Calculated properties

| formula | symmetry | system | experiment | theory | bulk modulus [GPa] |
|---|---|---|---|---|---|
| hexagonal ordered WSe1.5Te0.5 | P-6m2, hexagonal | ordered P3m1 structure with 15% unlike-atom pairs | - | PET-MAD-S 1.6+D3(BJ) (machine-learned potential) | 45 |
| monoclinic SnGe2C3 | Cc, monoclinic | P1 ordering | - | PET-MAD-S 1.6 (machine-learned potential) | 163 |
| hexagonal tantalum arsenide (TaAs) | P63/mmc, hexagonal | - | - | DFT (PBEsol) | 188 |
| cubic perovskite AlYO3 | - | - | AlYO3 (Pnma): bulk modulus 192 GPa | DFT (PBE) | 201 |